At the HSE06 with independent particles, at long wavelengths level, CuCdVO4 [Cmcm] (wavelength: 450) shows a long-wave refractive index by independent particles on HSE06's bands of 2.21 and a long-wave birefringence by independent particles on HSE06's bands of 0.277.